Calculated properties

We ran DFT-PBEsol on YCuAl in P-62m and found that its theoretical band gap is 0.00 eV.
We ran DFT-PBEsol on NbVGe4 in C2/m, No. 12 and found that its volume is 15.2 Å³/atom.
We ran PET-OMat-S (machine-learned potential) on V$_6$Cu$_3$Ag in Amm2 and found that its transverse speed of sound in a polycrystal is 2.595 km/s and its elastic Debye temperature is 365.4 K.
We ran DFT-r2SCAN on Na2YInO4 in P2/m (on the lattice of Na2YBiO4) and found that its static dielectric constant is 17.3.
When AgAlSe$_2$ (silver aluminium selenide) in P3m1 is calculated with DFT-r2SCAN, the formation energy is -0.65 eV/atom.
We ran DFT-PBEsol on Ruddlesden-Popper Ba$_2$ZrO$_4$ (under biaxial strain of -4.5% in the (001) plane, other dimensions fixed) and found that its theoretical smallest direct gap is 3.418 eV.
When Li$_2$TlSbO$_4$ in I-42m (with the lattice vectors of Li$_2$TlAsO$_4$) is calculated with DFT-PBEsol (remark: without LO-TO splitting), the highest zone-center phonon frequency is 688 cm-1.
We ran DFT-PBEsol on Hg5S4Se in Cm and found that its formation energy is -0.20 eV/atom.
When Rh5Co in P4/mmm is calculated with DFT-PBEsol, the density of states within about 0.4 eV of the Fermi level is 1.378 states/eV per atom and the largest spin moment on one atom is 1.565 μB.
We ran DFT-r2SCAN on PdAlTe4 in C2/m (-0.8% biaxial strain in the (001) plane) and found that its lowest optical phonon at the zone centre (negative if imaginary) is 66.47 cm⁻¹.
We ran r2SCAN0 on SnHg$_2$ZnTe$_4$ in P3m1 and found that its volume is 35.3 Å³/atom.
We ran DFT-PBEsol on Mo$_2$CoP in Amm2 and found that its lowest optical phonon at the zone centre (negative if imaginary) is 129.7 cm⁻¹, its electron-phonon coupling constant λ is 0.234 and its electrons' mean free path at 300 K is 7.671 nm.
When Zr3PdZn2 in P4/mmm is calculated with vdW-DF-C09, the theoretical band gap is 0.00 eV.
We ran PET-MAD-S 1.6 (machine-learned potential) on Ta2Ti2C3 in R3m (remark: doubtful: the cell is unstable against strain in DFT) and found that its bulk modulus is 210 GPa.
When VGe$_2$W$_3$ in P4/mmm is calculated with vdW-DF3-opt2, the volume is 15.0 Å³/atom.
We ran DFT-r2SCAN on Ba2V3O9 in P21 (-0.5% biaxial strain in the (001) plane) and found that its longest distance from Ba to its first shell of neighbours is 3.195 Å and its strain normal to the (001) plane is 0.307 %.
When TiMnTe4 in P-3m1 (at 1.5 GPa) is calculated with DFT-r2SCAN, the density of states within about 0.2 eV of the Fermi level is 0.497 states/eV per atom, the spin polarisation near the Fermi level is 49.75 % and the largest spin moment on one atom is 3.564 μB.
We ran PBEsol+D3(BJ) on BeCd3S4 in P-43m and found that its volume is 21.1 Å³/atom.
We ran TASK on CuNO3 in R-3c and found that its hole mass (harmonic mean over directions) is 3.474 m_e.
When Sn6Si5Ge in Cm is calculated with DFT-HSE06, the bulk modulus is 64 GPa.
When NdCuSi in P6$_3$/mmc is calculated with HISS, the net magnetic moment is 1.01 μB/atom.
When Zr$_2$LiAu in P4/mmm is calculated with MS-PBEl, the theoretical band gap is 0.00 eV.
We ran DFT (LDA) on LaHg$_3$Al in I4mm (+1% isotropic strain within the (001) plane) and found that its theoretical band gap is 0.00 eV.
When RuAl$_2$ in P4/mmm is calculated with DFT (LDA), the volume is 16.4 Å³/atom.
We ran DFT-PBEsol on Pt4Al7Sn in P-43m and found that its transverse speed of sound in a polycrystal is 2.128 km/s and its elastic Debye temperature is 274.3 K.
We ran DFT (LDA) on MgTlO6I in P312 (at 12 GPa) and found that its volume is 10.9 Å³/atom.
When Ta$_3$Ir$_6$Cu$_2$Au in Immm is calculated with DFT-PBEsol, the bulk modulus is 293 GPa.
We ran PET-OMat-S (machine-learned potential) on Ti$_2$RhN in R-3m and found that its lowest optical phonon at the zone centre (negative if imaginary) is 101.0 cm⁻¹.
We ran GLLB-SC on CaMgAsBr in P4/nmm and found that its theoretical smallest direct gap is 3.138 eV.
When vulcanite CuTe in Pmmn (+4.5% biaxial strain in the (001) plane) is calculated with optB88-vdW, the lowest optical phonon at the zone centre (negative if imaginary) is 67.69 cm⁻¹.
We ran rVV10 on BiAsSe$_2$Te in P2$_1$/m (P = 3 GPa) (remark: doubtful: the gap is so narrow that the bands may be crossed or inverted) and found that its theoretical band gap is 0.11 eV.
When Cs2KLaCl6 in Fm-3m is calculated with TPSS, the theoretical band gap is 5.12 eV.